Calculated properties

| Formula | Space group | System | Theory | Interatomic distance between Si and the 7th nearest of the oxygen atoms neighboring it or its starting position [Å] | Radial force constant for the 7th shortest Si–O contact (counting O atoms neighbouring Si or its unrelaxed site) [eV/Å²] |
|---|---|---|---|---|---|
| monoclinic ZrO2 | P21/c | Si on Zr's site, neutral, Si relaxed off the site | DFT (PBEsol) | 2.92 | -1.2 |